{"compound": "[Au(H2O)4]³⁺(aq) + C3H3N2⁻(aq) ⇌ [Au(C3H4N2)(OH)(H2O)2]²⁺(aq) + H2O", "system": "ligand, in any protonation state: imidazole", "method": "r²SCAN-D4/SMD//B3LYP-D4 with no outer waters", "remark": "the same calculation in ωB97M-V/SMD missed its lab check; the method's mean absolute error on like measurements is 8.8 log units", "log10 of the complex formation constant at 25 °C": 56.0}
{"compound": "the aqueous equilibrium [FeCl3(H2O)2]⁻ + Cl⁻ ⇌ [FeCl4]²⁻ + 2 H2O", "method": "PBE0-D3(BJ)/SMD//B3LYP-D4 with no outer waters", "remark": "the same calculation in ωB97M-V/SMD missed its lab check; the method's mean absolute error on like measurements is 8.8 log units", "log10 of the complex formation constant at 25 °C": 6.5}
{"compound": "aqueous equilibrium [Au(H2O)2]⁺ + SO3²⁻ ⇌ [Au(SO3)(H2O)]⁻ + H2O", "system": "ligand, in any protonation state: sulfite", "method": "PBE0-D3(BJ)/SMD//B3LYP-D4 with no outer waters", "remark": "the same calculation in ωB97M-V/SMD missed its lab check; the method's mean absolute error on like measurements is 8.8 log units", "log10 of the complex formation constant at 25 °C": 32.7}
{"compound": "[Ga(H2O)6]³⁺(aq) + H2PO2⁻(aq) ⇌ [Ga(H2PO2)(H2O)5]²⁺(aq) + H2O", "system": "ligand, in any protonation state: hypophosphite", "method": "ωB97M-V/C-PCM//B3LYP-D4 with no outer waters", "remark": "the same calculation in ωB97M-V/SMD missed its lab check", "log10 of the complex formation constant at 25 °C": 20.8}
{"compound": "the aqueous equilibrium [Ga(H2O)6]³⁺ + C3H6NO2⁻ ⇌ [Ga(C3H7NO2)(OH)(H2O)4]²⁺ + H2O", "system": "ligand, in any protonation state: β-alaninate", "method": "DLPNO-CCSD(T)/CBS//B3LYP-D4 plus ωB97M-V/SMD solvation with no outer waters", "remark": "the same calculation in ωB97M-V/SMD missed its lab check; the method's mean absolute error on like measurements is 9.5 log units", "log10 of the complex formation constant at 25 °C": 23.7}
{"compound": "aqueous-phase reaction [Co(H2O)6]²⁺ + C2H8N2 → [Co(C2H8N2)(H2O)4]²⁺ + 2 H2O", "system": "ligand, in any protonation state: ethylenediamine", "method": "PBE0-D3(BJ)/SMD//B3LYP-D4 with 12 explicit outer waters", "remark": "the same calculation in ωB97M-V/SMD missed its lab check; the method's mean absolute error on like measurements is 2.2 log units; a structure keeps a stray imaginary mode", "log10 of the complex formation constant at 25 °C": 11.7}
{"compound": "the aqueous equilibrium [Sn(H2O)5]²⁺ + H2PO4⁻ ⇌ [Sn(H2PO4)(H2O)4]⁺ + H2O", "system": "ligand, in any protonation state: phosphate", "method": "r²SCAN-D4/SMD//B3LYP-D4 with 12 explicit outer waters", "remark": "the same calculation in ωB97M-V/SMD missed its lab check; the method's mean absolute error on like measurements is 1.9 log units", "log10 of the complex formation constant at 25 °C": -1.3}
{"compound": "reaction of [Ni(H2O)6]²⁺ with CN⁻ in water to give [Ni(CN)(H2O)5]⁺ and H2O", "system": "ligand, in any protonation state: cyanide", "method": "r²SCAN-D4/SMD//B3LYP-D4 with 12 explicit outer waters", "remark": "the same calculation in ωB97M-V/SMD missed its lab check; the method's mean absolute error on like measurements is 1.9 log units", "log10 of the complex formation constant at 25 °C": 11.3}
{"compound": "aqueous equilibrium [MnF3(H2O)3]⁻ + F⁻ ⇌ [MnF4]²⁻ + 3 H2O", "method": "r²SCAN-D4/SMD//B3LYP-D4 with no outer waters", "remark": "the same calculation in ωB97M-V/SMD missed its lab check; the method's mean absolute error on like measurements is 8.8 log units", "log10 of the complex formation constant at 25 °C": 11.7}
{"compound": "reaction of [Zn(H2O)6]²⁺ with C3H5O3⁻ in water to give [Zn(C3H5O3)(H2O)5]⁺ and H2O", "system": "ligand, in any protonation state: L-lactate", "method": "DLPNO-CCSD(T)/CBS//B3LYP-D4 plus ωB97M-V/SMD solvation with no outer waters", "remark": "the same calculation in ωB97M-V/SMD missed its lab check; the method's mean absolute error on like measurements is 9.5 log units", "log10 of the complex formation constant at 25 °C": 5.4}
{"compound": "aqueous-phase reaction [Cu(H2O)6]²⁺ + NH3 → [Cu(NH3)(H2O)4]²⁺ + 2 H2O", "method": "r²SCAN-D4/SMD//B3LYP-D4 with 12 explicit outer waters", "remark": "the same calculation in ωB97M-V/SMD missed its lab check; the method's mean absolute error on like measurements is 1.9 log units", "log10 of the complex formation constant at 25 °C": 7.3}
{"compound": "formation of [Pb(C2H2N3)(H2O)4]⁺ from [Pb(H2O)6]²⁺ and C2H2N3⁻ with release of 2 H2O in aqueous solution", "system": "ligand, in any protonation state: 1,2,4-triazole", "method": "PBE0-D3(BJ)/SMD//B3LYP-D4 with 12 explicit outer waters", "remark": "the same calculation in ωB97M-V/SMD missed its lab check; the method's mean absolute error on like measurements is 2.2 log units", "log10 of the complex formation constant at 25 °C": 3.9}